DFT results

bilayer of WSiGeN4 (N-Ge-N-W-N-Si-N from the bottom) on MoSi2N4 midway between AbBcBbA BaAcAaB and AbBcBbA CbBaBbC stacking, stacking listed bottom to top, anions in uppercase, layers strained to a common in-plane lattice constant
functional: rev-vdW-DF2
remark: not checked against measurements
E_rel (reference: AbBcBbA BaAcAaB stacking): 29.71 meV per unit cell
distance from the top atomic plane of the lower layer to the bottom atomic plane of the upper layer: 3.042 Å
potential step (top vacuum minus bottom vacuum): 557.6 mV

bilayer of MoSiGeN4 (N-Si-N-Mo-N-Ge-N from the bottom) on MoSi2N4 with its upper layer shifted 5/12 of the cell's long diagonal from AbBcBbA AcCbCcA stacking, sites lettered from the bottom, anions in capitals, strained to a common lattice, AbBcBbA BaAcAaB is at 1/3
functional: r2SCAN+rVV10
remark: not checked against measurements
E_rel (reference: AbBcBbA BaAcAaB stacking): 15.41 meV per unit cell
distance from the top atomic plane of the lower layer to the bottom atomic plane of the upper layer: 2.963 Å
potential step (top vacuum minus bottom vacuum): -580.2 mV